Computed values

According to r2SCAN-D4//PBE0-D3(BJ), the gas-phase reaction AlH3 + H2S → AlH2(SH) + H2 (remark: not checked against measurements) has a reaction enthalpy at 298 K of -112.8 kJ/mol.

According to ωB97M-V//ωB97X-D3(BJ), the gas-phase reaction HN(CH3)2 + Si(OCH3)(OSiH3)3 → Si(OH)(OSiH3)3 + N(CH3)3 (second reactant: a molecular model of a methoxy group; surface modeled: silica) (remark: not checked against measurements) has a reaction enthalpy at 298 K of -39.1 kJ/mol, a Gibbs energy of reaction at 100 °C and 1 bar of -33.1 kJ/mol, a Gibbs energy of reaction at 200 °C and 1 bar of -32.3 kJ/mol, a Gibbs energy of reaction at 300 °C and 1 bar of -31.7 kJ/mol and a Gibbs energy of reaction at 400 °C and 1 bar of -31.3 kJ/mol.

According to r2SCAN-D4//PBE0-D3(BJ), the gas-phase reaction cyclo[CH2CH2CH2CH2CH2CH2] → cyclo[CH2CH2CH2CH2CH2CH] + H has a reaction enthalpy at 298 K of 388.3 kJ/mol.

At the r2SCAN-D4//PBE0-D3(BJ) level, the gas-phase reaction RuOF2 → RuF2 + O (remark: not checked against measurements; a ground state's spin is unsure; spin-orbit coupling is treated only roughly) shows a reaction enthalpy at 298 K of 441.4 kJ/mol.

At the r2SCAN+rVV10//PBE0-D3(BJ) level, the gas-phase reaction Rh(EtCp)(cod) → Rh(cod) + EtCp (cod: 1,5-cyclooctadiene) (remark: not checked against measurements) shows a reaction enthalpy at 298 K of 383.6 kJ/mol.

At the r2SCAN+rVV10//PBE0-D3(BJ) level, the gas-phase reaction SiCl3OCH3 → SiCl3OCH2 + H (remark: not checked against measurements) shows a reaction enthalpy at 298 K of 391.8 kJ/mol.

According to CCSD(T)//ωB97X-D3(BJ), the abstraction reaction Ta(CH3)3Cl2 + H → Ta(CH3)3Cl + HCl in the gas phase (remark: the same calculation in ωB97M-V missed its lab check on transition metals' reaction enthalpies; strong spin-orbit coupling is left out) has a reaction enthalpy at 298 K of -2.9 kJ/mol.

According to r2SCAN-D4//PBE0-D3(BJ), the gas-phase reaction AlH3(NEtMe2) + H2O → AlH2(OH)(NEtMe2) + H2 (remark: not checked against measurements) has a reaction enthalpy at 298 K of -126.4 kJ/mol.

According to ωB97M-V//ωB97X-D3(BJ), the gas-phase abstraction MoO2Br2 + CH3 → MoO2Br + CH3Br (remark: this method missed its lab check on transition metals' reaction enthalpies) has a reaction enthalpy at 298 K of 40.0 kJ/mol, a Gibbs energy of reaction at 100 °C and 1 bar of 31.1 kJ/mol, a Gibbs energy of reaction at 200 °C and 1 bar of 29.1 kJ/mol, a Gibbs energy of reaction at 300 °C and 1 bar of 27.4 kJ/mol and a Gibbs energy of reaction at 400 °C and 1 bar of 25.8 kJ/mol.

According to ωB97M-V//ωB97X-D3(BJ), the gas-phase reaction Mo(CO)5 + cyclo[NHSiH2NHSiH2] → MoH(cyclo[NSiH2NHSiH2])(CO)5 (second reactant: a molecular model of a silazane ring of two Si; surface modeled: silicon nitride) (remark: not checked against measurements; a structure keeps a stray imaginary mode) has a reaction enthalpy at 298 K of 11.9 kJ/mol, a Gibbs energy of reaction at 100 °C and 1 bar of 68.9 kJ/mol, a Gibbs energy of reaction at 200 °C and 1 bar of 85.3 kJ/mol, a Gibbs energy of reaction at 300 °C and 1 bar of 101.6 kJ/mol and a Gibbs energy of reaction at 400 °C and 1 bar of 117.9 kJ/mol.

At the ωB97M(2)//PBE0-D3(BJ) level, the gas-phase reaction Sc(NEtMe)3 → ScH(NEtMe)2 + MeN=CHMe (remark: not checked against measurements) shows a reaction enthalpy at 298 K of 183.2 kJ/mol.

According to ωB97M-V//ωB97X-D3(BJ), the gas-phase reaction WCl5 + Si(OH)2(OSiH3)2 → W(OSi(OH)(OSiH3)2)Cl4 + HCl (second reactant: a molecular model of a geminal silanol; surface modeled: silica) (remark: not checked against measurements; strong spin-orbit coupling is left out) has a reaction enthalpy at 298 K of -58.3 kJ/mol, a Gibbs energy of reaction at 100 °C and 1 bar of -40.1 kJ/mol, a Gibbs energy of reaction at 200 °C and 1 bar of -34.8 kJ/mol, a Gibbs energy of reaction at 300 °C and 1 bar of -29.5 kJ/mol and a Gibbs energy of reaction at 400 °C and 1 bar of -24.2 kJ/mol.